Simulation summary

Task: estimate the PBEsol result for wurtzite GaN with Mg on 12.5% of the cation sites and compensating vacancies on 4.17% of the N sites (stress-free, one quasi-random Ga42Mg6N46 cell) (remark: not checked against measurements; the gap is narrow, which makes responses unsure).
Answer: electromechanical coupling kt² 3.0 %

Q: What does LDA give for Gd-doped wurtzite AlN with Gd on 33.3% of cation sites ((0001) film at -1% biaxial strain, one quasi-random Al32Gd16N48 cell) (remark: the same calculation in r2SCAN+rVV10 missed its lab check)?
A: The electromechanical coupling kt² is 9.5 %.

Task: estimate the r²SCAN+rVV10 result for wurtzite AlN with Sc on 25% of the cation sites, with the dopants confined to every second basal plane (stress-free, Al36Sc12N48 cell) (remark: this method missed its lab check).
Answer: electromechanical coupling kt² 11.7 %

Q: What does LDA give for GaN (wurtzite), Zn content 12.5% and Hf content 12.5% of cation sites (stress-free, one quasi-random Ga36Zn6Hf6N48 cell) (remark: not checked against measurements)?
A: The electromechanical coupling kt² is 6.5 %.

Q: What does r²SCAN+rVV10 give for Sc-doped wurtzite AlN with Sc on 8.33% of cation sites ((0001) film at +3% biaxial strain, one quasi-random Al44Sc4N48 cell) (remark: this method missed its lab check)?
A: The electromechanical coupling kt² is 20.6 %.

Q: What does HSE06 give for wurtzite AlN with Ga on 12.5% of the cation sites and Y on 12.5% of the cation sites (stress-free, one quasi-random Al36Ga6Y6N48 cell) (remark: the same calculation in r2SCAN+rVV10 missed its lab check)?
A: The electromechanical coupling kt² is 8.9 %.

Task: estimate the HSE06 result for GaN (wurtzite), Sr content 4.17% and Ti content 4.17% of cation sites (stress-free, one quasi-random Ga44Sr2Ti2N48 cell) (remark: not checked against measurements).
Answer: electromechanical coupling kt² 1.9 %

Q: What does HSE06 give for Si-doped wurtzite AlN with Si on 6.25% of cation sites and charge-compensating vacancies on 2.08% of cation sites (stress-free, one quasi-random Al44Si3N48 cell) (remark: the same calculation in r2SCAN+rVV10 missed its lab check)?
A: The electromechanical coupling kt² is 7.1 %.